First-principles data

When La on Hf's site next to W on Hf's site in monoclinic HfO2 [P21/c] (charge -2, spin 3/2, about C1 symmetry, nucleus: Hf with 7 O at 2.01 to 2.25 Å, 3.87 Å from the atom with the most spin) is calculated with HSE06 (remark: hardly checked against measurements for such a metal; the isotropic part lacks core polarization), the ¹⁷⁷Hf Fermi contact hyperfine interaction is 5.06 MHz and the ¹⁷⁷Hf anisotropic hyperfine parameter b (A∥ = a + 2b) is -0.33 MHz.